Calculated properties

According to Boltzmann transport with scattering in proportion to the density of states (r2SCAN's bands fitted to HSE06's, with spin-orbit coupling), chalcopyrite-type zinc tin diphosphide (temperature: 300, bands: hse06, doping: 20) has a thermopower at 300 K for electron doping of 10²⁰ cm⁻³ in the DOS scattering model of 56 μV K⁻¹ and a thermopower at p = 10²⁰ cm⁻³ and T = 300 K with a scattering rate proportional to the density of states of 82 μV K⁻¹.